Simulation summary

SevenNet-l3i5 (machine-learned potential) predicts that LaYGa2O6 in R32, no. 155 (remark: doubtful: the cell and its end members may not have kept one structure) has a mixing enthalpy with respect to R-3c LaGaO3 and R-3c YGaO3 of 8.443 meV per atom.